DFT results

* Sn2PtS6 [P-3m1], neutral Sn-on-Pt antisite, 36-atom cell, from the pure elements: PBE+D3(BJ) defect formation enthalpy ΔHf -0.40 eV